We ran HSE06 on the Bi adatom defect in free-standing monolayer WSe2 (2H phase) (remark: such sites, shapes and spins missed their lab check) and found that its N_↑ − N_↓ (q = +1) is 2 μB, its nearest-neighbour Bi–Se distance in charge state +1 is 2.71 Å, its out-of-plane height of Bi above the monolayer's outer atomic plane in the +1 charge state is 2.63 Å, its Bader charge on Bi (q = +1) is 0.57 e, its N_↑ − N_↓ (q = 0) is 3 μB and its N_↑ − N_↓ (q = -1) is 2 μB.
When oxygen atom transfer between WOCl4 and CO to give WCl4 and CO2 in the gas phase is calculated with transition-state theory with Eckart tunneling on r2SCAN-D4//ωB97X-D3(BJ) (remark: the same calculation in ωB97M-V missed its lab check on rates; part of the path wasn't followed, so the barrier may be higher; needs a change of spin, so may be far slower; a far lower saddle may exist; strong spin-orbit coupling is left out), the decadic logarithm of the infinite-pressure rate coefficient in cm³ s⁻¹ molecule⁻¹ for the singlet route at 100 °C is -31.6, the decadic logarithm of the infinite-pressure rate coefficient in cm³ s⁻¹ molecule⁻¹ for the singlet route at 200 °C is -27.8, the decadic logarithm of the infinite-pressure rate coefficient in cm³ s⁻¹ molecule⁻¹ for the singlet route at 300 °C is -25.3 and the decadic logarithm of the infinite-pressure rate coefficient in cm³ s⁻¹ molecule⁻¹ for the singlet route at 400 °C is -23.5.
We ran r2SCAN + spin-orbit coupling + Boltzmann transport with a constant relaxation time on orthorhombic hafnium cobalt arsenide HfCoAs in Pnma, #62 (r2SCAN cell and atomic positions, with c > a > b) (remark: the same calculation in r2SCAN missed its lab check on Hall coefficients for a constant mean free path; its Fermi surface is small, so slight doping could change this greatly) and found that its weak-field ordinary Hall coefficient at 295 K with the magnetic field along the a axis is -265 ×10⁻¹⁰ m³/C, its ordinary low-field Hall coefficient R_H for B ∥ b at 295 K (negative for electrons) is -2.86 ×10⁻¹⁰ m³/C, its low-field ordinary R_H (295 K, H ∥ c) is 236 ×10⁻¹⁰ m³/C and its direction-averaged ordinary low-field Hall coefficient R_H at 295 K (negative for electrons) is -10.8 ×10⁻¹⁰ m³/C.
We ran r2SCAN+rVV10//rev-vdW-DF2 on MoBr4 adsorbed on Mo(110) precovered with 23.2 B per nm² (1.12 nm² cell) (remark: the same calculation in rev-vdW-DF2 missed its lab check on clean surfaces; an adsorbed state may be short-lived; it may split as it lands; it binds differently on the clean surface) and found that its adsorption energy relative to that on the clean surface (positive = destabilized) is 5.94 eV.
When a Cl atom (bonded to 3 Ir of the surface) of reacted SiMe2Cl2 (split into C2H6ClSi (on Ir) and Cl (on Ir)) on bare Ir(111) surface (surface concentration Γ = 0.98 nm⁻²) is calculated with r2SCAN+rVV10 (remark: other products may be lower), the shortest Cl–Ir bond length to the surface is 2.44 Å, the d_max(Cl–Ir) to the surface is 2.52 Å and the height z (z = 0 at the top heavy atom of the adsorbate-free surface) is 1.9 Å.
When gas-phase fragmentation of the ReO2F2⁻ anion to ReO2F⁻ and atomic fluorine is calculated with ωB97M-V//ωB97X-D3(BJ) (remark: not checked against measurements), the ΔE of dissociation at 0 K is 4.68 eV.
When the gas-phase dissociation Ta(vinyl)F4 → Ta(vinyl)F3 + F is calculated with ωB97M-V//ωB97X-D3(BJ) (remark: not checked against measurements), the bond strength (BDE, 0 K) is 6.06 eV.
When an O atom (bonded to 1 In and 2 Ga; 3.17 Å from the defect) at an O vacancy holding one H (charge -1; as H on metal; the missing O was bonded to 2 In and 1 Ga; nearest metals In at 1.8 Å, Ga at 2.1 Å, In at 2.4 Å, In at 3.5 Å and Ga at 3.5 Å) in InGaZnO4 quenched into the amorphous state at 270 K ps⁻¹ is calculated with LAK on r2SCAN geometries (remark: such values missed their lab check; a learned potential made the glass; it may ionize in a larger cell; metals trap two of the electrons, and in HSE06 such forms are almost never as stable as charge +1), the ¹⁷O quadrupolar coupling constant C_Q is 4.81 MHz.
When the reaction Al(Cp)* → Al* + (Cp)* on Al-terminated θ-CuAl2(001) is calculated with RPBE//rev-vdW-DF2 (remark: this method puts whole depositions too far uphill), the reaction energy at infinite separation of the adsorbed species is -0.07 eV.
We ran r2SCAN+rVV10 on tetragonal (P42/nmc) ZrO2:Y,F with Y at a cation-site fraction of 12.5% and F at an anion-site fraction of 6.25% (no applied stress, one SQS realization with cell contents Zr28Y4O60F4) and found that its volume per cation site is 34.38 Å3.
When the reaction Hf(MeCp)2Me(OMe) → Hf(MeCp)2(OMe)* + Me* (Hf(MeCp)2Me(OMe) = methoxo(methyl)bis(methylcyclopentadienyl)hafnium) at a full inhibitor layer of acetic acid (bound by AcOH → C2H3O2* + ½ H2; 6.7 per nm²), less one molecule per cell, on bare Cu(111) (1.48 nm² cell, gas at 10 Pa) is calculated with transition-state theory on r2SCAN+rVV10 (remark: not checked against measurements; a product has no bond to the surface, and might desorb; an unconfirmed saddle; the inhibitors move aside, over an unknown barrier; the product can fall back, so it assumes a further step that takes 1 s; with estimated vibrations), the log10 of the net rate per site in s⁻¹ at 150 °C, ignoring competing reactions is -19.4, the log10 of the net rate per site in s⁻¹ at 250 °C, ignoring competing reactions is -18.6 and the log10 of the net rate per site in s⁻¹ at 350 °C, ignoring competing reactions is -18.0.
When the reaction Hf(acac)3* + F* + Hacac(g) → Hf(acac)4* + HF(g) at a top Hf atom (originally bonded to already come out onto the surface, 6.3 Å from its site, and has 6 F) on F-terminated m-HfO2(-111) (18.3 F nm⁻²) (rebuilt surface structure, A_cell = 1.31 nm²) is calculated with ωB97M-V//r2SCAN+rVV10 (remark: not checked against measurements; a state may be metastable; crowded by its periodic images; the surface has many rebuilt forms, and lower ones may exist; the surface is metastable, as it has a lower form), the reaction energy for uptake of the ligand is 0.48 eV.
We ran PBE0-D3(BJ) on r2SCAN+rVV10 geometries on the reaction Hf-O + NH3 → Hf-NH2 + H-O of one molecule with one Hf-O bond in HfO2 glass (scission of a representative 2.04 Å bond, with 6 O around the attacked hafnium and 3 Hf around the leaving oxygen, whose other bonds lie 103° and 140° from it) (remark: a learned potential made the glass; the attacked bond doesn't fully break) and found that its calculated HOMO–LUMO gap of the transition-state cell at Γ is 6.46 eV and its calculated Γ-point band gap of the product supercell is 6.33 eV.
We ran ωB97M-V/SMD//B3LYP-D4 on OH⁻-induced Si–Si cleavage of SiH(SiH3)F-SiH3 in water (cluster model for Si) (3 additional explicit water molecules, 1 M etchant, associative mechanism) (remark: this method missed its lab check; the change with temperature is unreliable; rough, as its top isn't a saddle) and found that its free energy of activation ΔG_act (80 °C, max. rise from reactants or any prior minimum) is 44.2 kJ mol⁻¹ and its log10(k_Eyring/s⁻¹) per bond at 80 °C with 1 mol/L etchant is 6.3.
When one H2 molecule on free-standing graphene with a divacancy whose 4 rim atoms are replaced by N is calculated with RPBE-D3(0) on r2SCAN+rVV10 geometries (remark: r2SCAN+rVV10 missed its lab check on the few such cases measured; the molecule can also react with the sheet), the physisorption energy E_phys (negative if exothermic) is -0.116 eV.
We ran HSE06 on r2SCAN+rVV10 geometries on tetragonal (P42/nmc) ZrO2:Y with Y at a cation-site fraction of 6.25% and compensating V_O at an O-site fraction of 1.56% (+1% biaxial strain relative to the polar phase's (111) plane, lowest-energy orientation for this phase, one Zr30Y2O63 SQS cell) (remark: the same calculation in r2SCAN+rVV10 missed its lab check) and found that its film energy relative to the polar orthorhombic phase (Pca2_1) film is 4.7 meV per formula unit.
When SiHBr3* → SiHBr2* + Br* on the Si-terminated (10-11) surface of hexagonal MoSi2 is calculated with rev-vdW-DF2 (remark: not checked against measurements; the surface itself rearranges), the reaction energy at infinite separation of the adsorbed species is -1.16 eV.
We ran HSE06 + transition-state theory with r2SCAN prefactors on missing oxygen atom in amorphous In-Ga-Zn oxide with In, Ga and Zn in the atomic ratio 1:4:1 (174-atom cell, configuration 5) (remark: a learned potential made the glass; not checked against measurements) and found that its log10 of the effective defect diffusivity in cm²/s at 100 °C, Fermi level at the conduction band minimum, including trapping at charge 0 is -26.8, its log10 of the effective defect diffusivity in cm²/s at 200 °C, Fermi level at the conduction band minimum, including trapping at charge 0 is -21.2, its log10 of the effective defect diffusivity in cm²/s at 300 °C, Fermi level at the conduction band minimum, including trapping at charge 0 is -17.6 and its log10 of the effective defect diffusivity in cm²/s at 400 °C, Fermi level at the conduction band minimum, including trapping at charge 0 is -15.1.
We ran r2SCAN on a substitutional germanium impurity at the silicon site (GeSi) in orthorhombic nickel silicide Ni2Si in Pnma, #62 (remark: not checked against measurements) and found that its formation energy relative to the most stable Ge site in the extreme Ni-rich limit, where a native defect has zero formation energy is 0.00 eV, its formation energy relative to the most stable Ge site in the extreme Si-rich limit, where a native defect has zero formation energy is 0.00 eV and its E_f − E_f,min for Ge sites at mid-range chemical potentials is 0.00 eV.
When a surface Al atom (bonded to 5 O; 0.7 Å below the adsorbate-free surface's top heavy atom) beside reacted SiH2 (split into Si (on O) and 2 × H (on Al)) on bare, unpassivated (0001) surface of the α polymorph of Al2O3 (surface concentration Γ = 0.73 nm⁻²) is calculated with r2SCAN ΔSCF on r2SCAN+rVV10 geometries (remark: its lab check passed, but had no case like this; other products may be lower), the Al 2p3/2 relative binding energy (substrate line set to zero) is 0.08 eV, the initial-state Al 2p3/2 chemical shift referenced to the substrate signal is -0.11 eV and the Al 2p3/2 core-level shift from the substrate line (final-state part only) is 0.19 eV.
We ran scalar-relativistic PBE0 on an isolated pair of neutral C and Ag atoms (lowest electronic state found, spin-unrestricted) (remark: unlike r2SCAN's) and found that its N↑ − N↓ at 1 Å separation is 1.
We ran r2SCAN with HSE06 band edges + a hydrogenic model with r2SCAN's band mass on interstitial potassium (K_i) in hexagonal GaN (remark: a lower state may be missing; the host's gap may be too narrow) and found that its charge-state transition level (+1/0) referenced to the VBM is 3.19 eV and its charge-state transition level (+1/0) under the CBM is 0.03 eV.
When a Zn atom (bonded to 4 O; 3.64 Å from the defect) at an O vacancy (charge +2; the missing O was bonded to 3 In and 1 Zn; nearest metals Zn at 2.1 Å, In at 2.2 Å, In at 2.8 Å, In at 2.9 Å and Ga at 3.1 Å) in amorphous InGaZnO_x (In/Ga/Zn molar ratio 2/1/1) is calculated with r2SCAN (remark: such values missed their lab check; a learned potential made the glass; includes a lasting rearrangement of the glass; the sign means little, as η is near 1), the nuclear quadrupole coupling constant C_Q of ⁶⁷Zn is -22.6 MHz and the electric field gradient asymmetry parameter is 0.97.
We ran r2SCAN+rVV10 on zinc blende ZnO co-doped with 25% Li and 25% Sc on the cation sites (no applied stress, one SQS realization with cell contents Zn24Li12Sc12O48) (remark: not checked against measurements) and found that its total energy relative to the wurtzite structure is 68.0 meV per formula unit.